DFT results

Task: estimate the r2SCAN+rVV10 result for CoAl (R-3m) (-0.5% biaxial strain in the (0001) plane).
Answer: density of states within about 0.2 eV of the Fermi level 0.607 states/eV per atom, mean Fermi velocity 3.518 10⁵ m/s, spin polarisation near the Fermi level -48.89 % and largest spin moment on one atom 1.785 μB

Task: estimate the DFT-r2SCAN result for W2MoReTe8 (Pm) (remark: doubtful: it includes the strain energy of another functional's geometry).
Answer: formation energy -0.10 eV/atom